According to PBE0@PBE, the (11-20) surface of phase III nitrate of potash (5.5 Å film) has an ionization energy of 7.95 eV. At the HSE06@PBE level, the (11-20) surface of SnSi$_{5}$ (P3m1, #156) (6.0 Å film, hydrogen-capped) shows an ionization energy of 5.20 eV.